Formula, Symmetry, Case, Functional, Longest Hf–X distance (X = first-shell neighbor) [Å], Perpendicular strain ε_⊥ along the (001) normal [%]
Hf2N2O, "C2/m, No. 12", ε_biax = -2% in the (001) plane, r2SCAN meta-GGA, 2.364, 1.479